First-principles data

## FeAg2O2 (R-3m, rhombohedral)
PBE results
DOS near EF (about ±0.2 eV): 0.661 states/eV per atom
spin polarization near EF: -82.50 %
maximum local spin moment: 1.278 Bohr magnetons

## NiPS3, isolated sheet, strained +4.5% along both in-plane axes
r2SCAN results
remark: doubtful
DOS near EF (about ±0.2 eV): 0.711 states/eV per atom
strain energy per atom: 42.39 meV/atom
mean in-plane 2D stress (positive = tensile): 4.705 N/m

## TaZr2N3 (P-3m1, trigonal)
AM05 results
DOS near EF (about ±0.2 eV): 0.371 states/eV per atom

## WNbTa2C4 (R3m, rhombohedral)
PBEsol results
DOS near EF (about ±0.2 eV): 0.348 states/eV per atom

## TaC (F-43m, cubic)
PBEsol results
DOS near EF (about ±0.2 eV): 0.360 states/eV per atom
average Fermi velocity: 6.966 10⁵ m/s
Voigt–Reuss–Hill shear modulus: 80.43 GPa
Hill Young's modulus EH: 216.7 GPa
c11: 333.8 GPa
c12: 187.1 GPa
experiment: TaC (B1, Fm-3m): shear modulus 220 GPa (300 K); TaC (Fm-3m): Young's modulus 560 GPa

## cubic Laves phase Zn2Zr
LDA results
DOS near EF (about ±0.2 eV): 1.232 states/eV per atom

## B20 MnSi (P213, cubic)
WC results
DOS near EF (about ±0.2 eV): 0.664 states/eV per atom
spin polarization near EF: -39.21 %
maximum local spin moment: 0.943 Bohr magnetons
experiment: ordered moment 0.4 μB (B20, for Mn, approximate, helical ordered state)

## MnPt2Al (Fm-3m)
r2SCAN results
DOS near EF (about ±0.2 eV): 0.415 states/eV per atom
average Fermi velocity: 7.979 10⁵ m/s
spin polarization near EF: -16.37 %
maximum local spin moment: 4.016 Bohr magnetons

## Hf2CTa (Imm2)
LDA results
DOS near EF (about ±0.2 eV): 0.783 states/eV per atom
average Fermi velocity: 2.794 10⁵ m/s

## FeRhAsBi (P3m1)
PBE results
remark: not the ground state
DOS near EF (about ±0.2 eV): 1.118 states/eV per atom
average Fermi velocity: 2.945 10⁵ m/s
spin polarization near EF: -43.04 %
maximum local spin moment: 1.964 Bohr magnetons

## Cu2WTi (Pmm2, orthorhombic)
SCAN results
DOS near EF (about ±0.2 eV): 0.759 states/eV per atom
average Fermi velocity: 3.872 10⁵ m/s

## L12 Pt3Mn, pressure: 6 GPa
PBE results
DOS near EF (about ±0.2 eV): 0.802 states/eV per atom
average Fermi velocity: 4.128 10⁵ m/s
spin polarization near EF: 25.91 %
maximum local spin moment: 3.756 Bohr magnetons
experiment: Pt3Mn (Cu3Au type, Pm-3m) at ambient pressure: ordered moment 3.64 μB (for Mn)

## Zr2InC MAX phase (P63/mmc), +2% biaxial strain in the (0001) plane, other dimensions held
LDA results
remark: doubtful: the average over energy may be far from the value at the Fermi level itself, and can even change the other way
DOS near EF (about ±0.2 eV): 0.292 states/eV per atom

## In2CaSi2 (P4mm, tetragonal)
PBEsol results
remark: doubtful
DOS near EF (about ±0.2 eV): 0.163 states/eV per atom

## CrTiHfN3 (I4mm)
PBEsol results
DOS near EF (about ±0.2 eV): 0.362 states/eV per atom
spin polarization near EF: -7.26 %
maximum local spin moment: 2.155 Bohr magnetons

## SbNbS4 (P-6m2, hexagonal), (0001) biaxial strain, ε∥ = +2%, ε⊥ = 0
LDA results
DOS near EF (about ±0.2 eV): 0.684 states/eV per atom
strain energy per atom: 9.019 meV/atom
average in-plane stress (σxx + σyy)/2 (tensile > 0): 3.710 GPa

## Ni3Au (Pm-3m)
PBEsol results
DOS near EF (about ±0.2 eV): 1.685 states/eV per atom
spin polarization near EF: -79.42 %
maximum local spin moment: 0.506 Bohr magnetons

## Ru3Mn (Pmmm, orthorhombic)
WC results
DOS near EF (about ±0.2 eV): 1.108 states/eV per atom
average Fermi velocity: 3.872 10⁵ m/s
spin polarization near EF: 5.50 %
maximum local spin moment: 2.141 Bohr magnetons

## BiP6 (C2/m, monoclinic)
PBEsol results
DOS near EF (about ±0.2 eV): 0.404 states/eV per atom

## GaIr2Sb (P-6m2, hexagonal)
PBE results
DOS near EF (about ±0.2 eV): 0.397 states/eV per atom
average Fermi velocity: 7.352 10⁵ m/s

## WSiC2 (P3m1, trigonal), (0001) biaxial strain, ε∥ = +2.25%, ε⊥ = 0
LDA (VWN) results
DOS near EF (about ±0.2 eV): 0.257 states/eV per atom
average Fermi velocity: 4.595 10⁵ m/s

## Ta2VC3 (Immm), +1.2% biaxial strain in the (100) plane
PBE results
DOS near EF (about ±0.2 eV): 0.434 states/eV per atom

## Hg4As (R-3m, rhombohedral)
WC results
DOS near EF (about ±0.2 eV): 0.472 states/eV per atom

## NiRu2HfSi4 (Pm, monoclinic), -0.5% [001] uniaxial strain
PBEsol results
DOS near EF (about ±0.2 eV): 0.326 states/eV per atom
strain energy per atom: 0.177 meV/atom
σ (uniaxial, tension positive): -0.735 GPa

## NiW (R-3m, rhombohedral)
LDA results
DOS near EF (about ±0.2 eV): 1.050 states/eV per atom
average Fermi velocity: 4.432 10⁵ m/s

## Sn5C (P3m1)
PBEsol results
DOS near EF (about ±0.2 eV): 0.312 states/eV per atom
polarization-averaged intraband plasma energy: 2.679 eV
bare in-plane plasma frequency ωp,ab: 2.941 eV
Drude plasma energy ħω_p along the c axis: 2.057 eV
product of resistivity and electron mean free path, averaged over directions: 39.35 10⁻¹⁶ Ω m²
resistivity–mean free path product in the basal plane: 33.33 10⁻¹⁶ Ω m²

## SnInCuAu2 (P3m1, trigonal), (11-20) biaxial strain, ε∥ = -4.5%, ε⊥ = 0
r2SCAN results
DOS near EF (about ±0.2 eV): 0.259 states/eV per atom
strain energy per atom: 58.09 meV/atom
average in-plane stress (σxx + σyy)/2 (tensile > 0): -11.91 GPa

## CrCuKN2 (P-4m2, tetragonal), in the KCuWN2 lattice
optB88-vdW results
remark: doubtful
DOS near EF (about ±0.2 eV): 0.380 states/eV per atom

## beta′-ZnAg (Pm-3m)
r2SCAN results
DOS near EF (about ±0.2 eV): 0.234 states/eV per atom

## Ga2ZnGeO6 (P-6m2, hexagonal)
LDA results
DOS near EF (about ±0.2 eV): 0.067 states/eV per atom

## NiRuSi4 (R-3m, rhombohedral), pressure: 4.5 GPa
WC results
DOS near EF (about ±0.2 eV): 0.339 states/eV per atom

## TaRuBa2O6 (Fm-3m, cubic), +3% strain along [001], no Poisson relaxation
PBEsol results
DOS near EF (about ±0.2 eV): 0.357 states/eV per atom
spin polarization near EF: -78.16 %
maximum local spin moment: 0.739 Bohr magnetons
strain energy per atom: 10.76 meV/atom
σ (uniaxial, tension positive): 8.878 GPa